Task: estimate the vdW-DF2 result for trifluoroacetylacetone (enol) adsorbed on bare cubic TaN(100), distorted (coverage 0.65 × 10¹⁴ cm⁻², molecular state) (remark: the thin slab distorts; the surface is metastable, as it has a lower form).
Answer: shortest bond length between an O atom of the adsorbate and an Ta atom of the surface 2.07 Å